## Cu$_{2}$GaAsSe$_{4}$ (I-4, #82)
hybrid DFT (HSE06) results
onset of the high-absorption region (α ≥ 10/μm): 1.700 eV
R at 589 nm: 31.57 %
refractive index at 589 nm: 3.021
Im(ñ) at 589 nm: 1.221
refractive index at 193 nm: 2.211
Im(ñ) at 193 nm: 1.856

## Ge2Mg2S3Te (Cm)
hybrid DFT (HSE06) results
theoretical lowest direct band-gap energy E$_{dir}$: 1.468 eV

## NiCu$_{4}$Ag$_{4}$ (I4/mmm, #139)
DFT (PBEsol) results
V/N: 14 Å³/atom

## B2S2O9 (C2)
HSE06+D3 results
shortest O nearest-neighbour distance: 1.375 Å
largest O–ligand distance in the first coordination shell: 1.508 Å